Compound  Symmetry  Functional  Computed band gap [eV]
rhombohedral CoAgSb₆  #148  GGA-PBEsol  0.0